DFT results

r2SCAN+rVV10 predicts that La2NiRhBi4 in P-4m2 has a Ni quadrupolar coupling constant CQ (absolute value) of 7.91 MHz, a highest NQR transition frequency for Ni of 3.95 MHz, a main component Vzz of the EFG tensor at Rh of 2.26 ×10²¹ V/m² and a η of the EFG at Rh of 0.00.

r2SCAN+rVV10 predicts that C7H6ClFN2S in P-1 has a Cl quadrupolar coupling constant CQ (absolute value) of 71.6 MHz, a highest NQR transition frequency for Cl of 35.8 MHz, a main component Vzz of the EFG tensor at F of 27.8 ×10²¹ V/m² and a η of the EFG at F of 0.16.

r2SCAN+U predicts that SrAcCoO4 in Ama2 has a Co quadrupolar coupling constant CQ (absolute value) of 110 MHz, a highest NQR transition frequency for Co of 23.0 MHz, a main component Vzz of the EFG tensor at Ac of -13.4 ×10²¹ V/m² and a η of the EFG at Ac of 0.15.

r2SCAN predicts that ScZnIn in P63/mmc has an In quadrupolar coupling constant CQ (absolute value) of 231 MHz and a highest NQR transition frequency for In of 38.4 MHz.

r2SCAN predicts that Cu2ZnMnS4 in I-42m has a Zn quadrupolar coupling constant CQ (absolute value) of 0.143 MHz, a highest NQR transition frequency for Zn of 0.043 MHz, a main component Vzz of the EFG tensor at Mn of -0.30 ×10²¹ V/m², a η of the EFG at Mn of 0.00, a Mn quadrupolar coupling constant CQ (absolute value) of 2.41 MHz and a highest NQR transition frequency for Mn of 0.724 MHz.

r2SCAN predicts that NiInZrSe3 in Cmcm has an In quadrupolar coupling constant CQ (absolute value) of 13.9 MHz, a highest NQR transition frequency for In of 2.12 MHz, a main component Vzz of the EFG tensor at Zr of -1.93 ×10²¹ V/m², a η of the EFG at Zr of 0.46, a Zr quadrupolar coupling constant CQ (absolute value) of 8.21 MHz and a highest NQR transition frequency for Zr of 2.37 MHz.

r2SCAN+U gives AlVO3 in Pnma a V quadrupolar coupling constant CQ (absolute value) of 5.95 MHz and a highest NQR transition frequency for V of 1.17 MHz.

r2SCAN predicts that Zn2In2Ga3 in C2/m has an In quadrupolar coupling constant CQ (absolute value) of 129 MHz and a highest NQR transition frequency for In of 20.9 MHz.

r2SCAN predicts that Hf2MoNi in P4/mmm has a Mo quadrupolar coupling constant CQ (absolute value) of 3.86 MHz, a highest NQR transition frequency for Mo of 1.16 MHz, a main component Vzz of the EFG tensor at Ni of -3.06 ×10²¹ V/m², a η of the EFG at Ni of 0.00, a Ni quadrupolar coupling constant CQ (absolute value) of 12.0 MHz and a highest NQR transition frequency for Ni of 5.99 MHz.

r2SCAN+rVV10 gives C12H12MnN10O2S2 in P21/c an O quadrupolar coupling constant CQ (absolute value) of 8.50 MHz, a highest NQR transition frequency for O of 2.34 MHz, a main component Vzz of the EFG tensor at S of 21.2 ×10²¹ V/m², a η of the EFG at S of 0.05, a S quadrupolar coupling constant CQ (absolute value) of 35.6 MHz and a highest NQR transition frequency for S of 17.8 MHz.

r2SCAN predicts that BaMg2N2 in P-3m1 has a Mg quadrupolar coupling constant CQ (absolute value) of 3.21 MHz, a highest NQR transition frequency for Mg of 0.964 MHz, a main component Vzz of the EFG tensor at N of -0.23 ×10²¹ V/m², a η of the EFG at N of 0.00, a N quadrupolar coupling constant CQ (absolute value) of 0.111 MHz and a highest NQR transition frequency for N of 0.084 MHz.

r2SCAN+U gives KV(HPO3)2 in Cmc21 a V quadrupolar coupling constant CQ (absolute value) of 8.80 MHz and a highest NQR transition frequency for V of 1.70 MHz.